Calculated properties

| Formula | Symmetry | Case | Functional | Result |
|---|---|---|---|---|
| Li$_3$AgLu$_4$Te$_8$ | P$\bar{3}$m1, #164 | - | optPBE-vdW | calculated bandgap 1.0 eV |
| Sr$_3$Sc$_2$O$_7$ | I4/mmm, #139 | +0.75% (001) biaxial strain | PBEsol | atomic volume 14 Å³/atom |